- diamond (C), substitutional iridium impurity (IrC), charge +1: DFT-r2SCAN (remark: such values missed their lab check; one k-point can split like atoms by about 0.3 eV) mean initial-state C 1s binding energy shift of 4 atoms at 1.8 Å from the defect centre, relative to the pristine crystal 0.75 eV, mean initial-state C 1s binding energy shift of 11 atoms at 2.6 Å from the defect centre, relative to the pristine crystal 0.90 eV
- 4H-SiC, substitutional boron impurity at the carbon site adjacent to a substitutional scandium impurity at the silicon site (BC–ScSi), 4H polytype, charge 0, on the C site with 4 Si at 1.88 to 1.90 Å and the Si site with 4 C at 1.88 to 1.89 Å: DFT-r2SCAN (remark: such values missed their lab check) C 1s binding energy shift relative to defect-free bulk in the initial-state approximation (single atom 3.6 Å from the defect centre) 0.40 eV